First-principles data

With DFT-PBEsol, we obtain for SnSi6C2Ge5 (No. 160) (pressurized to 1.5 GPa) an average DOS within approximately ±0.4 eV of the Fermi level of 0.093 states/eV per atom. With SOGGA11, we obtain for LaFeSnN (P4/nmm) (no spin) an average DOS within approximately ±0.4 eV of the Fermi level of 1.078 states/eV per atom. Calculations on In5Ru6P (No. 71) with SG4 yield an average DOS within approximately ±0.4 eV of the Fermi level of 0.808 states/eV per atom. Calculations on Ni2Co2Hf3Si5 (No. 25) with vdW-DF3-opt1 yield an average DOS within approximately ±0.4 eV of the Fermi level of 0.585 states/eV per atom. With DFT-r2SCAN, we obtain for TiCoNiAl (F-43m) an average DOS within approximately ±0.4 eV of the Fermi level of 0.360 states/eV per atom and a spin polarisation of the electronic states near the Fermi level of 28.47 %. Calculations on BiAuPbSe3 (No. 11) with DFT-PBEsol yield an average DOS within approximately ±0.4 eV of the Fermi level of 0.255 states/eV per atom. With DFT-PBEsol, we obtain for Al7Cu4Co (No. 35) (pressurized to 16 GPa) an average DOS within approximately ±0.4 eV of the Fermi level of 0.372 states/eV per atom. With DFT-PBEsol, we obtain for Ni2UGe2 (No. 139) (+1% equibiaxial strain in (100)) an average DOS within approximately ±0.4 eV of the Fermi level of 1.686 states/eV per atom, a maximum local spin moment of 1.812 μ_B, a ΔE vs. the undeformed cell of 1.831 meV/atom and an average in-plane normal stress (+ tensile, − compressive) of 1.798 GPa. With DFT-r2SCAN, we obtain for Ir3Fe (No. 221) (+1.6% axial strain along [001] at fixed cross-section) an average DOS within approximately ±0.4 eV of the Fermi level of 0.952 states/eV per atom, a maximum local spin moment of 3.228 μ_B, a ΔE vs. the undeformed cell of 4.707 meV/atom and a uniaxial stress (tension positive) of 6.840 GPa. Calculations on Zr5HfC6 (No. 191) with DFT-PBEsol yield an average DOS within approximately ±0.4 eV of the Fermi level of 0.428 states/eV per atom. Calculations on Al6Ba5 (No. 187) with WC yield an average DOS within approximately ±0.4 eV of the Fermi level of 0.670 states/eV per atom. Calculations on PtMo2VSe8 (No. 10) with BEEF-vdW yield an average DOS within approximately ±0.4 eV of the Fermi level of 0.573 states/eV per atom, a spin polarisation of the electronic states near the Fermi level of 27.53 % and a maximum local spin moment of 1.405 μ_B.